First-principles data

| Formula | Space group | Method | Remark | Energy of mixing from Ta2AgF12 and Nb2AgF12 in the P-1 structure [meV/atom] |
|---|---|---|---|---|
| AgNbTaF12 | P1, triclinic | SevenNet-0 (machine-learned potential) | doubtful: it includes the strain energy of another functional's geometry | 0.260 |